compound, symmetry, system, theory, remark, result
cobalt at the coincidence-lattice interface of copper (111) with the titanium-terminated (111) face of TiN, -, "one impurity atom per 0.66 nm², near-coincidence match of 4:3 surface cells, in-plane rotation 30°, misfit accommodated by straining TiN -2.4% and -2.4%", PBEsol, "the same calculation in r2SCAN missed its lab check; an idealized interface, with no sites tried inside the TiN; the conductor would break within itself first", "ΔW_sep per solute atom (Rice-Wang), solute on the Cu fracture surface, negative for embrittlement 0.51 eV"
amorphous InGaZnO4, -, "O atom (bonded to 1 In and 2 Ga; 3.12 Å from the defect) at an O vacancy (charge 0; the missing O was bonded to 1 In, 1 Ga and 2 Zn; nearest metals Ga at 1.7 Å, Zn at 1.8 Å, Zn at 2.3 Å, In at 2.4 Å and Zn at 3.2 Å)", HSE06 on r2SCAN geometries, such values missed their lab check; a learned potential made the glass, ¹⁷O NMR quadrupolar coupling parameter C_Q 6.36 MHz
amorphous Ga2O3, -, "Ga atom (neighbours O at 1.86, 1.86, 1.87 and 1.90 Å; nearest metal Ga at 2.85 Å), defect-free, melt-quenched sample 3", r2SCAN ΔSCF, not checked against measurements; a learned potential made the glass, "E_B(Ga 2p) − ⟨E_B(Ga 2p, defect-free film)⟩ 0.22 eV"
a-Al2O3 (7.2 OH/nm²), -, "H2 adsorbed on a full inhibitor layer of iodoethane (bound by EtI + H* → C2H5* + HI; 4.5 per nm²), supercell area of 1.11 nm²", rev-vdW-DF2//r2SCAN+rVV10, r2SCAN+rVV10 missed its lab check on layers' densities and losses; one patch of a glass that a learned potential made; the slab has a lower form, "adsorption energy of the intact molecule, negative when bound -0.11 eV"
N_O in amorphous In-Ga-Zn-O (In:Ga:Zn = 5:1:6), -, "charge -1, as a nitride ion, with N bonded to Zn at 1.87 Å, Zn at 1.88 Å, Zn at 1.90 Å, Zn at 1.92 Å", r2SCAN, a learned potential made the glass, highest harmonic LVM wavenumber of the defect in a rigid host 704 1/cm; Bader charge of that N -1.50 e
reaction Ir(acac)3* → Ir(acac)2* + acac* on Ir(111) precovered with 1.2 acac per nm², -, "1.61 nm² cell, acac: acetylacetonate", harmonic transition-state theory on optB88-vdW//rev-vdW-DF2, "the same calculation in rev-vdW-DF2 missed its lab check on clean surfaces' barriers; the barrier may be far too high, as the path may not begin at the reactant's lowest pose; DFT didn't follow the whole path; may be too fast, as any rise to the separated fragments isn't counted", log10 of the forward rate constant in s⁻¹ at 200 °C 0.7; log10 of the forward rate constant in s⁻¹ at 300 °C 3.0; log10 of the forward rate constant in s⁻¹ at 400 °C 4.6
2H-MoTe2, P63/mmc, Y on Mo's site, r2SCAN+rVV10, -, "shortest Y–Te separation, defect charge 0 2.91 Å; distance of the Y atom from the lattice site, charge 0 0.03 Å; shortest Y–Te separation, defect charge -2 2.91 Å; distance of the Y atom from the lattice site, charge -2 0.06 Å; shortest Y–Te separation, defect charge -3 2.90 Å; distance of the Y atom from the lattice site, charge -3 0.01 Å"
"BCl3 adsorbed on hydroxylated m-HfO2(-111), 2.3 terminal + 2.3 bridging OH nm⁻²", -, "undissociated, 0.76 molecules/nm²", r2SCAN+rVV10, not checked against measurements; a bond of the surface opens, adsorbate binding energy E_b (more negative = stronger binding) -2.38 eV